Simulation summary

crystal	symmetry	case	method	remark	result	measured
monoclinic Cl6 K1 Te1	C2/c	-	r2SCAN+rVV10	-	V/N 28.7 Å³ per atom	-
orthorhombic Cl1 N2 S1 Se2	Pbca	-	HSE06+D3	-	theoretical E$_{gap}$ 2.07 eV	-
monoclinic Mn1 O6 Y3	P2/c	-	r2SCAN+U	-	ΔH$_{f}$ -3.47 eV per atom	-
orthorhombic Ca1 Co4 Nd2 Sr1	Pmm2	-	DFT (r2SCAN)	-	ρ 5.61 g/cc; energy relative to competing phases 147 meV atom⁻¹; density of states at the Fermi level 0.60 per eV per atom	-
LiMnP	P-62m	-	hybrid DFT (HSE06)	-	theoretical E$_{gap}$ 0.24 eV	-
monoclinic Cu1 P2 Pd1 V1	P2$_{1}$/m	-	r2SCAN+rVV10	-	ΔH$_{f}$ -0.54 eV per atom	-
orthorhombic F1 K2 O5 Ta1 Tc1	Cmmm	-	DFT (r2SCAN)	-	ΔH$_{f}$ -2.50 eV per atom	-
Fe2O3	C2/m	-	r2SCAN+U+rVV10	-	ΔH$_{f}$ -1.66 eV per atom	Fe2O3 (α, R-3c): formation enthalpy -825.5 kJ/mol (298 K)
cubic Cl1 F3 Sn2	P2$_{1}$3	(110)-oriented surface	DFT (r2SCAN)	-	E$_{surf}$ 0.24 J/m²	-
Ni4Si3	I-43d	-	DFT (r2SCAN)	-	bulk elastic modulus 152 GPa	-
orthorhombic C4 Fe1 Tm2	Ibam	-	DFT (r2SCAN)	4f moments left out	net spin moment 0.00 Bohr magnetons per atom	-
monoclinic Al1 As1 In2 P2	P2	-	r2SCAN+rVV10	-	theoretical E$_{gap}$ 0.72 eV	-
GaGeF7	Imma	-	r2SCAN+rVV10	-	ρ 4.05 g/cc; energy relative to competing phases 1 meV atom⁻¹; atomisation energy per atom 4.22 eV per atom	-
AuHfTiO5	P-1	-	hybrid DFT (HSE06)	-	ΔH$_{f}$ -2.50 eV per atom	-
monoclinic Fe1 Si2 W1	P2$_{1}$	-	DFT (r2SCAN)	-	ρ 9.41 g/cc; energy relative to competing phases 139 meV atom⁻¹; atomisation energy per atom 5.64 eV per atom; density of states at the Fermi level 0.39 per eV per atom	-
η-Mo$_{3}$Mn$_{3}$C	-	-	DFT (PBEsol)	-	bulk elastic modulus 311 GPa	-